Task: estimate the DD-PBE0 on HSE06 geometries result for As on N's site next to Ca on Ga's site in wurtzite GaN [P63mc] (charge +2, spin 1/2, about C1 symmetry).
Answer: total spin-up minus spin-down population of the As atoms 0.42 electrons, total spin-up minus spin-down population of the Ca atoms 0.02 electrons, total spin-up minus spin-down population of the Ga atoms 0.12 electrons and total spin-up minus spin-down population of the N atoms 0.44 electrons

Task: estimate the G0W0@ωB97X-D3(BJ)//ωB97X-D3(BJ) result for gaseous In(NH2)2 (name: diamidoindium) (remark: not checked against measurements).
Answer: electron binding energy of occupied level 1, numbered downward from the highest with degenerate levels taken together 7.7 eV, electron binding energy of occupied level 2, numbered downward from the highest with degenerate levels taken together 9.3 eV, electron binding energy of occupied level 3, numbered downward from the highest with degenerate levels taken together 9.8 eV, electron binding energy of occupied level 4, numbered downward from the highest with degenerate levels taken together 11.6 eV, electron binding energy of occupied level 5, numbered downward from the highest with degenerate levels taken together 12.0 eV and electron binding energy of occupied level 6, numbered downward from the highest with degenerate levels taken together 13.7 eV

Task: estimate the r2SCAN+rVV10 result for the reaction O-W(NtBu)2(NMe2)* + O3 → O-W(NtBu)2(NMeCH2-OOOH)* (oxidant's insertion; following O-H* + W(NtBu)2(NMe2)2 → O-W(NtBu)2(NMe2)* + HNMe2; the grafted W is bonded to one O of the surface) on α-cristobalite SiO2(101) with 4.9 single silanols per nm² (1.63 nm² cell).
Answer: d(C-O) of the new bond, product 1.44 Å and d(H-O) of the new bond, product 0.97 Å

Q: What does r2SCAN molecular dynamics give for one impact of a neutral 50 eV Ar atom on bare (110) face of Mo (approach at 55° from perpendicular, extrapolated incoming path passing two first-layer Mo atoms at 1.28 and 1.59 Å, target temperature 0 K, depth increasing inward from the highest host atom) (remark: one trajectory, not a mean)?
A: The slab kinetic energy at 0.8 fs is 0.00 eV, the slab kinetic energy at 5 fs is 0.00 eV, the slab kinetic energy at 9.2 fs is 0.00 eV, the slab kinetic energy at 13.4 fs is 0.00 eV, the slab kinetic energy at 17.6 fs is 0.00 eV and the slab kinetic energy at 21.8 fs is 0.00 eV.